First-principles data

r2SCAN gives Os diffusing by the vacancy mechanism in WSi2 (I4/mmm) (on W's site, paired with a vacancy of W) a transition-state osmium magnetic moment of 0 μB, a saddle-point relaxation volume of 6.6 Å3, a shortest Os-Si interatomic distance at the saddle point of 2.56 angstrom and a shortest Os-W interatomic distance at the saddle point of 3.11 angstrom.